With DFT-PBEsol, we obtain for SbInSe₃ [P2₁/m] a heat of formation of -0.38 eV/atom. Calculations on NbScCa₂O₆ [Fm3̄m] with N12 yield a heat of formation of -2.96 eV/atom. Calculations on SnHgAg₂S₂Te₂ [Fmm2] with r2SCAN+D3(BJ) yield a heat of formation of -0.22 eV/atom. Calculations on CaH4Se2Br2 [C2/m] with AM05 yield a heat of formation of -0.63 eV/atom. Calculations on GaAlIn₂Se₄ [I4̄2m] with DFT-r2SCAN yield a heat of formation of -0.69 eV/atom. With MS-B86bl, we obtain for PtV₆Si [Pm3̄] a heat of formation of -0.48 eV/atom. With DFT-PBEsol, we obtain for Ti₂N₂O [I4/mmm] a heat of formation of -2.06 eV/atom. With PET-OMAD-S+D3(BJ) (machine-learned potential), we obtain for La₄Te₃SeS₃ [C2] a heat of formation of -1.63 eV/atom. With revTPSS, we obtain for Cu₄AgLi₅ [Cmmm] (remark: doubtful: it includes the strain energy of another functional's geometry) a heat of formation of 0.01 eV/atom. Calculations on CuInMg [P4/nmm] with AM05 yield a heat of formation of -0.02 eV/atom. With DFT-r2SCAN, we obtain for Hg4MnSe2Te3 [Imm2] (remark: not the ground state) a heat of formation of -0.29 eV/atom. Calculations on SnPd₂Ca₂ [Immm] with r2SCAN+D3(BJ)-ATM yield a heat of formation of -0.83 eV/atom. Calculations on Sr3BiO [Pm-3m] with DFT (LDA) yield a heat of formation of -1.69 eV/atom. Calculations on Al₂AgBaSi [Imm2] with DFT-PBEsol yield a heat of formation of -0.32 eV/atom. Calculations on PbSrSe₂ [R3̄m] with optB88-vdW yield a heat of formation of -1.50 eV/atom. With AM05, we obtain for AuSr₂Sb [Fm3̄m] a heat of formation of -0.87 eV/atom. Calculations on TiNbC₂ [Pmmn] with DFT-r2SCAN yield a heat of formation of -0.90 eV/atom. With DFT (LDA), we obtain for Ga₂Al₂GeSb₂Te [C2] a heat of formation of -0.18 eV/atom. With TPSS, we obtain for GaAl2N3 [P31m] (remark: doubtful: it includes the strain energy of another functional's geometry) a heat of formation of -1.16 eV/atom. With BEEF-vdW, we obtain for LiCdPSe4 [I-4] a heat of formation of -0.50 eV/atom. Calculations on GaWTaTi [F4̄3m] with DFT-PBEsol yield a heat of formation of -0.16 eV/atom. With DFT-PBEsol, we obtain for Pb4MgSe2Te3 [R3m] a heat of formation of -0.53 eV/atom. Calculations on InBaGe [P3m1] with BEEF-vdW yield a heat of formation of -0.48 eV/atom. Calculations on Sn₄Ga₂Pt₂SrBa [Amm2] with DFT-HSE06 yield a heat of formation of -0.74 eV/atom.